DFT results

r²SCAN, averaged at 300 K, over all directions run on MgTeO₄ (space group P2/c) finished: direction-averaged hole mass = 4.35 mₑ